Calculated properties

According to PBEsol, tetragonal AuNiTi2 (P4mm) has a C13 of 136.3 GPa, a C33 of 220.9 GPa, a C44 of 94.63 GPa, a direction-averaged Drude plasma frequency of 3.735 eV, a Drude plasma frequency for light polarized in the basal plane of 4.007 eV and a free-carrier plasma energy in the c direction of 3.121 eV.
According to PBEsol, trigonal B6PAs3Sb2 (P3m1) has a C13 of 28.96 GPa, a C33 of 349.3 GPa, a C44 of 92.29 GPa, a VRH Poisson's ratio of 0.159, a Vickers hardness (empirical model) of 17.20 GPa and a polycrystalline longitudinal elastic wave velocity vl of 7.244 km s⁻¹.
At the PBEsol level, rhombohedral AuScO2 (R-3m) shows a C13 of 118.6 GPa, a C33 of 387.2 GPa, a C44 of 19.10 GPa, a VRH Poisson's ratio of 0.366, a polycrystalline longitudinal elastic wave velocity vl of 4.992 km s⁻¹ and a transverse sound velocity vt of the polycrystalline aggregate of 2.292 km s⁻¹.
At the r2SCAN level, tetragonal SnAu2 (I4/mmm) shows a C13 of 88.78 GPa, a C33 of 212.2 GPa, a C44 of 17.99 GPa and a VRH Poisson's ratio of 0.406.
According to HISS+SOC, tetragonal PdV (P4/mmm) has a C13 of 121.9 GPa, a C33 of 363.4 GPa, a C44 of 95.95 GPa, a VRH Poisson's ratio of 0.318, a polycrystalline longitudinal elastic wave velocity vl of 5.664 km s⁻¹ and a transverse sound velocity vt of the polycrystalline aggregate of 2.927 km s⁻¹.
According to PBEsol, Zn4S2SeTe (I-42m) has a C13 of 53.65 GPa, a C33 of 90.25 GPa, a C44 of 39.84 GPa, a VRH Poisson's ratio of 0.305, a polycrystalline longitudinal elastic wave velocity vl of 4.586 km s⁻¹ and a transverse sound velocity vt of the polycrystalline aggregate of 2.427 km s⁻¹.
At the PBEsol level, Ag3AuSe2 (R32) shows a C13 of 27.67 GPa, a C33 of 76.17 GPa, a C44 of 0.59 GPa and a VRH Poisson's ratio of 0.451.
According to rVV10+SOC, MgTlBiCl6 (P312) (remark: doubtful: it relaxed to a cell whose proportions differ from the given one's by over 8%) has a C13 of 16.08 GPa, a C33 of 18.56 GPa, a C44 of 8.94 GPa, a VRH Poisson's ratio of 0.359, a polycrystalline longitudinal elastic wave velocity vl of 2.756 km s⁻¹ and a transverse sound velocity vt of the polycrystalline aggregate of 1.293 km s⁻¹.
At the LDA level, tetragonal PtPd2Ta (P4/mmm) shows a C13 of 226.4 GPa, a C33 of 365.7 GPa, a C44 of 88.46 GPa, a VRH Poisson's ratio of 0.368, a polycrystalline longitudinal elastic wave velocity vl of 4.856 km s⁻¹ and a transverse sound velocity vt of the polycrystalline aggregate of 2.221 km s⁻¹.
According to PBEsol, tetragonal FeMn2Nb3 (P4/mmm) has a C13 of 156.8 GPa, a C33 of 378.8 GPa, a C44 of 61.93 GPa, a largest local spin magnetic moment μ_spin of 0.964 μ_B, a VRH Poisson's ratio of 0.345 and a polycrystalline longitudinal elastic wave velocity vl of 6.192 km s⁻¹.
According to HSE06, tetragonal AuPtSr2 (P4/mmm) has a C13 of 28.93 GPa, a C33 of 74.18 GPa, a C44 of 20.70 GPa, a VRH Poisson's ratio of 0.294, a polycrystalline longitudinal elastic wave velocity vl of 2.889 km s⁻¹ and a transverse sound velocity vt of the polycrystalline aggregate of 1.559 km s⁻¹.
At the PBEsol level, rhombohedral AlInMgO4 (R3m) shows a C13 of 114.5 GPa, a C33 of 265.7 GPa, a C44 of 69.63 GPa, a VRH Poisson's ratio of 0.323, a polycrystalline longitudinal elastic wave velocity vl of 7.239 km s⁻¹ and a transverse sound velocity vt of the polycrystalline aggregate of 3.702 km s⁻¹.
At the PBEsol+D3 level, trigonal MgSrO2 (P3121) shows a C13 of 60.07 GPa, a C33 of 144.5 GPa, a C44 of 33.96 GPa, a VRH Poisson's ratio of 0.331, a polycrystalline longitudinal elastic wave velocity vl of 6.059 km s⁻¹ and a transverse sound velocity vt of the polycrystalline aggregate of 3.045 km s⁻¹.
According to PBEsol, hexagonal GaPdLa (P-6m2) has a C13 of 63.48 GPa, a C33 of 70.90 GPa, a C44 of 22.93 GPa, a direction-averaged Drude plasma frequency of 4.754 eV, a Drude plasma frequency for light polarized in the basal plane of 4.976 eV and a free-carrier plasma energy in the c direction of 4.274 eV.
According to PBEsol, tetragonal AgWHf2 (P4/mmm) has a C13 of 117.7 GPa, a C33 of 159.4 GPa, a C44 of 69.53 GPa, a direction-averaged Drude plasma frequency of 4.803 eV, a Drude plasma frequency for light polarized in the basal plane of 4.782 eV and a free-carrier plasma energy in the c direction of 4.845 eV.
According to PBEsol, trigonal Ag3KSe2 (P-3m1) has a C13 of 10.54 GPa, a C33 of 11.50 GPa, a C44 of 10.30 GPa, a VRH Poisson's ratio of 0.256, a polycrystalline longitudinal elastic wave velocity vl of 2.276 km s⁻¹ and a transverse sound velocity vt of the polycrystalline aggregate of 1.303 km s⁻¹.